Pt (Fm-3m), Ge_Pt at the (111) intrinsic stacking fault by PBEsol on r²SCAN geometries (remark: not checked against measurements) => E_seg at the site nearest the fault plane, negative for binding -0.076 eV